r2SCAN run on Ca5HP3 [P63/mcm] finished: ε_elec from r2SCAN = 7.82
r2SCAN run on D022 tantalum trialuminide finished: theoretical density = 6.95 g/cm^3, formation energy with respect to competing phases = -119 meV per atom, crystal binding energy relative to isolated atoms = 5.05 eV atom⁻¹, total DOS at the Fermi energy = 0.16 per eV per atom [lab value: density 7.02 g/cm³ (298 K), cohesive energy 4.79 eV per atom (DO22, derived from heat of formation)]
r2SCAN run on HfIr2Zn [Fm-3m] finished: theoretical density = 16.94 g/cm^3, formation energy with respect to competing phases = -45 meV per atom, crystal binding energy relative to isolated atoms = 6.32 eV atom⁻¹, total DOS at the Fermi energy = 0.08 per eV per atom
r2SCAN+rVV10 run on BaGeH [Cmcm] finished: E_f = -0.60 eV atom⁻¹
r2SCAN run on NaTi2(AsO4)3 [R-3c] finished: calculated Kane energy EP of the lowest direct interband transition = 0.00 eV
r2SCAN+rVV10 run on Ge2Se3Sr [P-3m1] finished: mean atomic volume = 24.9 Å³/atom
LDA run on C2CrSc [P63/mmc], compare: elements finished: LDA equilibrium volume = 9.79 Å³/atom, energy of formation ΔEf (DFT-LDA) = -0.475 eV atom⁻¹, LDA max. site moment = 0.00 μB
DD-r2SCANH run on BeO6V2 [I-42d] finished: calculated band-gap energy = 5.50 eV
r2SCAN run on hexagonal Fe3Ge finished: E_f = -0.04 eV atom⁻¹
PBE run on H3LaRh [Pm-3m] finished: mean atomic volume = 11.0 Å³/atom
r2SCAN+rVV10 run on BeClN3 [C2/m] finished: theoretical density = 1.85 g/cm^3, formation energy with respect to competing phases = 328 meV per atom, crystal binding energy relative to isolated atoms = 4.34 eV atom⁻¹
PBEsol, from the optical spectrum run on BClTi [P-3m1], wavelength: 633, thickness: 10 finished: plasma frequency ωp of the free electrons = 2.81 eV
r2SCAN run on Pd2Th3 [R-3] finished: E_f = -0.57 eV atom⁻¹
PBEsol run on N2Sr2Y [R-3m] finished: E_f = -1.06 eV atom⁻¹
r2SCAN run on potassium tetrabromoaluminate [P212121] finished: E_f = -1.59 eV atom⁻¹
HSE06 run on MgB2C2 [Cmce] finished: E_f = -0.18 eV atom⁻¹